Simulation summary

compound & case & functional & remark & log10 of the rate constant of the reaction from the adsorbed state in s⁻¹ (250 °C) \\
\hline
pristine (100) surface of TiN & reaction Mo(cht)(CO)3 → C10H7MoO3* + H* (by C-H scission, on the surface's metal atoms; Mo(cht)(CO)3 = tricarbonyl(cycloheptatriene)molybdenum) at a full inhibitor layer of ethanol (bound by EtOH → C2H5O* + ½ H2; 6.7 per nm²), 1.78 nm² surface unit cell, gas-phase pressure of 10 Pa & transition-state theory on optB88-vdW//r2SCAN+rVV10 & not checked against measurements; from a constrained structure, not a true saddle; its electronic state is in doubt; other bonds change too; with estimated vibrations & -20.5 \\